Computed values

Compound, Space group, Theory, Bulk modulus B0 [GPa]
monoclinic ScHfTi2N4, P2/m, r2SCAN, 265